First-principles data

A surface Ru atom (bonded to O and 9 Ru, and to Cl of the adsorbate; 1.1 Å below the adsorbate-free surface's top heavy atom; one of 3 alike) beside the adsorbed product of the step TiCl4 → TiCl3* + Cl* on Ru(0001)-p(2×2)-O (θ = 1/4, hcp sites) (surface coverage 0.99 nm⁻²) was studied in r2SCAN+rVV10 (remark: the product may have lower forms), where its bond length Ru-O equals 2.00 Å, its shortest bond length Ru-Ru equals 2.59 Å, its longest bond length Ru-Ru equals 2.85 Å and its bond length Ru-Cl (to the adsorbate) equals 2.47 Å.